Calculated properties

boron at the coincidence-lattice interface between Ir(111) and the N-terminated (000-1) face of wurtzite-structure AlN, solute coverage 1 atom per 0.77 nm², 4:3 coincidence cell, 30° rotation, AlN strained 1% and 1% by RPBE (remark: not checked against measurements; an idealized interface, with no sites tried inside the AlN) -> solute binding energy at the most stable site relative to an interstitial site in bulk Ir, negative if bound -1.14 eV